Computed values

[PBEsol] ZrSi2, slab model of the (001) surface, t ≈ 9 Å, outermost Zr atoms replaced with Ti: N(E) within ~0.2 eV of E_F = 0.418 states/eV per atom